| Crystal | Space group | Case | Theory | Remark | Substitution energy [eV] |
|---|---|---|---|---|---|
| Ba2Al4Si3Ge | C222 | As substituting for Si (5-fold site), 1 in 9 | r2SCAN+SOC | doubtful: it includes the strain energy of another functional's geometry | -0.33 |